Simulation summary

## HgIn2PbCl4 [C2/m]
SOGGA results
directional harmonic mean hole mass ⟨1/mh*⟩⁻¹: 0.468 m_e

## Na2SrSnCl6 [R3]
DFT-r2SCAN results
directional harmonic mean hole mass ⟨1/mh*⟩⁻¹: 4.281 m_e

## Cd4HgS5 [R3m]
DFT-PBEsol results
directional harmonic mean hole mass ⟨1/mh*⟩⁻¹: 0.210 m_e
Hill shear modulus: 17.26 GPa
E_Hill: 47.34 GPa
C11: 90.46 GPa
C12: 49.68 GPa

## B2CTe [I-42d]
HLE16 results
directional harmonic mean hole mass ⟨1/mh*⟩⁻¹: 0.426 m_e

## KLaSn2O6 [Imm2]
DFT (LDA) results
directional harmonic mean hole mass ⟨1/mh*⟩⁻¹: 1.763 m_e

## Zn2Ga3InO8 [R-3m]
DFT (LDA) results
remark: doubtful
directional harmonic mean hole mass ⟨1/mh*⟩⁻¹: 2.513 m_e

## BaPbBO3Br [P3]
DFT-r2SCAN results
directional harmonic mean hole mass ⟨1/mh*⟩⁻¹: 2.207 m_e
highest zone-center phonon frequency of the computed cell: 1219 cm-1

## BaSiSe3 [C2/m]
AM05 results
remark: doubtful
directional harmonic mean hole mass ⟨1/mh*⟩⁻¹: 0.927 m_e

## Sr3Sc4O9 [R-3]
DFT-r2SCAN results
directional harmonic mean hole mass ⟨1/mh*⟩⁻¹: 1.194 m_e

## Sn3Se4TeS [Cm]
r2SCAN+rVV10 results
remark: doubtful
directional harmonic mean hole mass ⟨1/mh*⟩⁻¹: 0.554 m_e

## BeCd3Te2Se2 [Cmm2]
DFT-PBEsol results
directional harmonic mean hole mass ⟨1/mh*⟩⁻¹: 0.548 m_e
Hill shear modulus: 18.90 GPa
E_Hill: 50.41 GPa
highest zone-center phonon frequency of the computed cell: 420.9 cm-1
enthalpy of mixing ΔH_mix from the P-43m end members BeCd3Se4 and BeCd3Te4: 16.39 meV per atom
Poisson's ratio from the Hill-averaged bulk and shear moduli: 0.334

## NaCaCO3F [P-6m2]
TASK results
remark: doubtful
directional harmonic mean hole mass ⟨1/mh*⟩⁻¹: 1.638 m_e